Calculated properties

AuAl₂TiS₅ in Pc, #7 was studied in r2SCAN+rVV10, where its volume equals 19.3 Å³ per atom.